Simulation summary

[HSE06 ΔSCF on r²SCAN+rVV10 geometries] (-111)-oriented monoclinic ZrO2 after surface hydroxylation (4.5 × 10¹⁴ OH/cm² in bridging sites), surface Zr atom (bonded to 6 O, and to Cl of the adsorbate; 1.5 Å below the adsorbate-free surface's top heavy atom) beside intact adsorbed AlMe2Cl, at a coverage of 0.75/nm² (remark: its lab check passed, but had no case like this; partly dissociated, with a bond stretched by over 18%; its calibration, in a metal, may not carry over; a bond of the surface opens; less sure for a transition metal in a compound): Zr 3d5/2 binding energy (referenced to the vacuum level of the adsorbate-free surface, calibrated to one measured line) = 186.26 eV